DFT results

Calculations on gaseous SnH2(NH2) (name: amidodihydridotin) with r2SCAN-D4//ωB97X-D3(BJ) (remark: not checked against measurements) yield a first vertical ionization energy of 7.78 eV, an adiabatic ionization energy of 7.05 eV, an EA_vert of 0.97 eV, an EA_adiab of 1.69 eV and a vertical detachment energy (VDE) of the anion of 2.31 eV.

With B2GP-PLYP-D3(BJ)//ωB97X-D3(BJ), we obtain for gaseous Al(SiH3)2 (name: bis(silyl)aluminium) (remark: not checked against measurements) a first vertical ionization energy of 7.14 eV, an adiabatic ionization energy of 6.28 eV, an EA_vert of 1.15 eV, an EA_adiab of 1.72 eV and a vertical detachment energy (VDE) of the anion of 2.24 eV.

Calculations on gaseous Zn(Me-amd) (name: (N,N'-dimethylacetamidinato)zinc) with PBE0-D3(BJ)//ωB97X-D3(BJ) (remark: not checked against measurements) yield a first vertical ionization energy of 6.78 eV, an adiabatic ionization energy of 6.56 eV, an EA_vert of 0.52 eV, an adiabatic electron affinity (rearranged anion) of 1.28 eV and an anion VDE (rearranged anion structure) of 2.34 eV.

Calculations on gaseous IrHF3 (name: trifluorohydridoiridium) with ωB97M-V//ωB97X-D3(BJ) (remark: not checked against measurements; spin-contaminated) yield a first vertical ionization energy of 10.96 eV.

With B2GP-PLYP-D3(BJ)//ωB97X-D3(BJ), we obtain for gaseous Sb(SiMe3)3 (name: tris(trimethylsilyl)antimony) (remark: not checked against measurements) a first vertical ionization energy of 7.46 eV and an adiabatic ionization energy of 6.68 eV.

Calculations on gaseous AlMe2(OH2) (name: aquadimethylaluminium) with r2SCAN-D4//ωB97X-D3(BJ) (remark: not checked against measurements) yield a first vertical ionization energy of 6.16 eV, an adiabatic ionization energy of 5.07 eV, an EA_vert of 0.18 eV, an EA (adiabatic, anion made up of loosely associated fragments) of 0.61 eV and a VDE of the anionic complex of weakly interacting fragments of 1.36 eV.

With CCSD(T)//ωB97X-D3(BJ), we obtain for gaseous ZnCl(NEtMe) (name: chloro(ethylmethylamido)zinc) (remark: not checked against measurements) a first vertical ionization energy of 8.08 eV, an adiabatic ionization energy of 7.89 eV, an EA_adiab of 0.45 eV and a vertical detachment energy (VDE) of the anion of 1.84 eV.

Calculations on gaseous ZrOI2 (name: diiodooxozirconium) with PBE0-D3(BJ)//ωB97X-D3(BJ) (remark: not checked against measurements) yield a first vertical ionization energy of 9.53 eV, an adiabatic ionization energy of 9.06 eV and an EA_adiab of 2.29 eV.

Calculations on gaseous HfCpBr (name: bromo(cyclopentadienyl)hafnium) with ωB97M-V//ωB97X-D3(BJ) (remark: not checked against measurements; a ground state's spin is unsure; spin-contaminated) yield a first vertical ionization energy of 6.75 eV, an adiabatic ionization energy of 6.53 eV, an EA_vert of 0.62 eV and an EA_adiab of 0.66 eV.

With r2SCAN-D4//ωB97X-D3(BJ), we obtain for gaseous HfF4(CO) (name: carbonyltetrafluorohafnium) (remark: not checked against measurements) a first vertical ionization energy of 13.03 eV, an EA_adiab of 1.36 eV and a vertical detachment energy (VDE) of the anion of 2.57 eV.

With r2SCAN-D4//ωB97X-D3(BJ), we obtain for gaseous Ge(O)Me (name: methyloxogermanium) (remark: not checked against measurements) a first vertical ionization energy of 9.03 eV, an adiabatic ionization energy of 8.13 eV, an EA_vert of 1.64 eV, an EA_adiab of 1.91 eV and a vertical detachment energy (VDE) of the anion of 1.95 eV.

Calculations on gaseous PbH2 (name: lead dihydride) with PBE0-D3(BJ)//ωB97X-D3(BJ) (remark: not checked against measurements) yield a first vertical ionization energy of 8.95 eV, an IP_ad (cation is a complex of weakly interacting fragments) of 6.77 eV, an EA_vert of 1.02 eV, an EA_adiab of 1.06 eV and a vertical detachment energy (VDE) of the anion of 1.05 eV.

Calculations on gaseous Si(NHMe) (name: (methylamido)silicon) with B2GP-PLYP-D3(BJ)//ωB97X-D3(BJ) (remark: not checked against measurements) yield a first vertical ionization energy of 6.64 eV and an adiabatic ionization energy of 6.58 eV.

With CCSD(T)//ωB97X-D3(BJ), we obtain for gaseous BH2(OH) (name: hydroxyborane) (remark: not checked against measurements) a first vertical ionization energy of 12.14 eV and an adiabatic ionization energy of 11.13 eV.

Calculations on gaseous Be(OH) (name: hydroxoberyllium) with ωB97M-V//ωB97X-D3(BJ) (remark: not checked against measurements) yield a first vertical ionization energy of 8.23 eV, an adiabatic ionization energy of 8.07 eV, an EA_vert of 0.78 eV, an EA_adiab of 0.86 eV and a vertical detachment energy (VDE) of the anion of 0.95 eV.

Calculations on gaseous BEt (name: ethylboron) with B2GP-PLYP-D3(BJ)//ωB97X-D3(BJ) yield a first vertical ionization energy of 8.43 eV.